First-principles data

Boltzmann equation in r2SCAN predicts that ZnCoSe2 (P-4m2, no. 115) (temperature: 300) (remark: without scattering by spins) has a r²SCAN-calculated mean κph at 300 K of 21.4 W/(m·K), a κ_lat along the lowest-conductivity axis (T = 300 K, BTE, r²SCAN) of 20.08 W/(m·K) and a max/min LTC anisotropy at 300 K (DFT-r2SCAN + BTE) of 1.10.

Boltzmann equation in r2SCAN predicts that ZrSnO4 (Cmmm, no. 65) (temperature: 300) has a r²SCAN-calculated mean κph at 300 K of 29.6 W/(m·K), a κ_lat along the lowest-conductivity axis (T = 300 K, BTE, r²SCAN) of 23.77 W/(m·K), a max/min LTC anisotropy at 300 K (DFT-r2SCAN + BTE) of 1.67, an average frequency-normalised phonon linewidth at 300 K (Boltzmann transport, r2SCAN) of 1.28 % and a r2SCAN BTE coherent share of κ_lat at 300 K of 1.18 %.

Boltzmann equation in r2SCAN gives Mg2SeS (R3m, no. 160) (temperature: 300) a r²SCAN-calculated mean κph at 300 K of 20.3 W/(m·K), a κ_lat along the lowest-conductivity axis (T = 300 K, BTE, r²SCAN) of 15.39 W/(m·K), a max/min LTC anisotropy at 300 K (DFT-r2SCAN + BTE) of 1.48, an average frequency-normalised phonon linewidth at 300 K (Boltzmann transport, r2SCAN) of 0.71 % and a r2SCAN BTE coherent share of κ_lat at 300 K of 0.41 %.

Boltzmann equation in r2SCAN predicts that YScO3 (P63cm) (temperature: 300) has a r²SCAN-calculated mean κph at 300 K of 11.6 W/(m·K), a κ_lat along the lowest-conductivity axis (T = 300 K, BTE, r²SCAN) of 11.22 W/(m·K), a max/min LTC anisotropy at 300 K (DFT-r2SCAN + BTE) of 1.06, an average frequency-normalised phonon linewidth at 300 K (Boltzmann transport, r2SCAN) of 1.73 % and a r2SCAN BTE coherent share of κ_lat at 300 K of 6.47 %. As measured, YScO3 (cubic sesquioxide, Ia-3) has a thermal conductivity of 4.1 W/(m K) (single crystal, undoped).